Computed values

When K5 Mg1 Rb2 Sn1 (space group P-6m2) is calculated with r2SCAN, the magnetic moment per atom is 0.0 Bohr magnetons per atom.
When Au2HgTl2Bi (space group Fmm2) is calculated with r2SCAN, the magnetic moment per atom is 0.0 Bohr magnetons per atom.
We ran HSE06 on Ga2 Sr1 Te4 (space group I422) and found that its magnetic moment per atom is 0.0 Bohr magnetons per atom.
We ran r2SCAN on B2 Cu3 Lu1 O6 (space group R-3) and found that its magnetic moment per atom is 0.0 Bohr magnetons per atom.
When As2 La1 Li1 (space group P4/nmm) is calculated with r2SCAN, the magnetic moment per atom is 0.0 Bohr magnetons per atom.
We ran r²SCAN+rVV10 on Cl3 Y1 (space group P6<sub>3</sub>/mcm) and found that its magnetic moment per atom is 0.0 Bohr magnetons per atom.
When Cl1 Mg3 Ru1 Y3 (space group P4/nmm) is calculated with r²SCAN+rVV10 (remark: the magnetic order is undecided), the magnetic moment per atom is 0.0 Bohr magnetons per atom.
When Cs2LiRhCl6 (space group Fm-3m) is calculated with r²SCAN+rVV10, the magnetic moment per atom is 0.0 Bohr magnetons per atom.
When Be2 S3 Zn1 (space group Imm2) is calculated with r2SCAN, the magnetic moment per atom is 0.0 Bohr magnetons per atom.
We ran HSE06 on O6 Pb2 Ti1 Zr1 (space group R3) and found that its magnetic moment per atom is 0.0 Bohr magnetons per atom.
When Bi1 F4 Na1 (space group P3) is calculated with r2SCAN, the magnetic moment per atom is 0.0 Bohr magnetons per atom.
We ran r²SCAN+rVV10 on double perovskite Cs<sub>2</sub>KScCl<sub>6</sub> and found that its magnetic moment per atom is 0.0 Bohr magnetons per atom.
We ran r2SCAN on K2 O2 (space group P-62m) and found that its magnetic moment per atom is 0.0 Bohr magnetons per atom.
We ran r²SCAN+rVV10 on Cs6 O2 Pt1 (space group P-31m) and found that its magnetic moment per atom is 0.0 Bohr magnetons per atom.
When shandite-type Ni3Sn2S2 (space group R-3m) is calculated with r²SCAN+rVV10, the magnetic moment per atom is 0.0 Bohr magnetons per atom.
When I1 Na1 O6 Pb2 (space group Fm-3m) is calculated with HSE06, the magnetic moment per atom is 0.0 Bohr magnetons per atom.
We ran r2SCAN on O8 Re2 Sr1 (space group P4/nbm) and found that its magnetic moment per atom is 0.0 Bohr magnetons per atom.
We ran r2SCAN on SrLaAgBr6 (space group P-6) and found that its magnetic moment per atom is 0.0 Bohr magnetons per atom.
When Rb2NiCl6 (space group I4/mmm) is calculated with r²SCAN+rVV10, the magnetic moment per atom is 0.0 Bohr magnetons per atom.
We ran r²SCAN+rVV10 on Cu1 H2 P1 (space group P4<sub>2</sub>22) and found that its magnetic moment per atom is 0.0 Bohr magnetons per atom.
When H5 Li2 Ni1 (space group Imm2) is calculated with PBEsol, the magnetic moment per atom is 0.0 Bohr magnetons per atom.
We ran PBE on TiRhZn (space group P4/mmm) and found that its magnetic moment per atom is 0.0 Bohr magnetons per atom.
When H4 Mo1 Ti1 (space group P4/mmm) is calculated with r2SCAN (remark: the magnetic order is undecided), the magnetic moment per atom is 0.0 Bohr magnetons per atom.
We ran r2SCAN on B4 C1 (space group Cm) and found that its magnetic moment per atom is 0.0 Bohr magnetons per atom.
When TiPdB (space group Cmcm) is calculated with r2SCAN, the magnetic moment per atom is 0.0 Bohr magnetons per atom.
We ran r2SCAN on Al1 Os2 Si1 (space group P2<sub>1</sub>) and found that its magnetic moment per atom is 0.0 Bohr magnetons per atom.
We ran r²SCAN+rVV10 on Cl5 Cs2 In1 Zn1 (space group I4/mcm) and found that its magnetic moment per atom is 0.0 Bohr magnetons per atom.
We ran PBE on beta-ZrSi (space group Cmcm) and found that its magnetic moment per atom is 0.0 Bohr magnetons per atom.
When Cd1 I2 (space group Pnma) is calculated with r²SCAN+rVV10, the magnetic moment per atom is 0.0 Bohr magnetons per atom.
When cubic perovskite CsCaI<sub>3</sub> is calculated with r²SCAN+rVV10, the magnetic moment per atom is 0.0 Bohr magnetons per atom.
We ran r2SCAN on K3 Mo1 Nb1 O7 (space group Cmc2<sub>1</sub>) and found that its magnetic moment per atom is 0.0 Bohr magnetons per atom.
We ran r2SCAN on Na2 Se3 Sn1 (space group Aea2) and found that its magnetic moment per atom is 0.0 Bohr magnetons per atom.